First-principles data

orthorhombic CaLa3Pt2 (space group No. 26) by DFT (r2SCAN) → calculated band gap Eg 0.00 eV